| Crystal | Symmetry | Functional | Density of states within about 0.4 eV of the Fermi level [states/eV per atom] |
|---|---|---|---|
| La$_{2}$PtAl$_{6}$Si$_{4}$ | R-3m, No. 166 | mBEEF | 0.271 |
| Al6Cu2CoIr | P3m1, trigonal | LDA | 0.285 |